DFT results

With r2SCAN meta-GGA, we obtain for LaRh2ZnIn2 intermetallic in Cccm, no. 66 (remark: doubtful: the cell and its end members may not have kept one structure) a mixing enthalpy with respect to P6/mmm LaRh2Zn3 and P6/mmm LaRh2In3 of 12.22 meV/atom.